compound; symmetry; system; functional; remark; strain derivative of the defect formation energy, dE_f/dε, for biaxial tension in the (001) plane, q = +1, E_F at the VBM [meV/%]; first derivative of the defect formation energy with respect to tensile strain, [100] uniaxial stress, q = +1, Fermi level pinned at the top of the valence band [meV/%]
HfO2; Pca21; C on O's site next to C on O's site, in its lowest form at each charge; r2SCAN; "the supercell may bias an open shell's anisotropy; not checked against measurements"; -331; -133